First-principles data

* O-deficient, La-doped monoclinic HfO2 (P21/c), 18.8% of cation sites holding La and 4.69% of O sites empty for charge neutrality, stress-free, one quasi-random Hf26La6O61 cell: PBEsol average low-frequency dielectric constant at constant strain 19.8, smallest principal component of the clamped static dielectric tensor 17.6, intermediate principal static dielectric constant at constant strain 20.0, ε_max^S (static, largest principal value) 21.8
* O-deficient, Al-doped monoclinic ZrO2 (P21/c), 6.25% of cation sites holding Al and 1.56% of O sites empty for charge neutrality, clamped to the polar phase's (001) plane at -2% biaxial strain, in its own lowest orientation, one quasi-random Zr30Al2O63 cell: r2SCAN+rVV10 (remark: not checked against measurements) average low-frequency dielectric constant at constant strain 19.4, clamped static out-of-plane κ for the long axis along the film normal and the 2-fold axis in the film plane 16.6, ε∞ (mean) 4.80, smallest principal component of the clamped static dielectric tensor 15.9, intermediate principal static dielectric constant at constant strain 20.4, ε_max^S (static, largest principal value) 21.8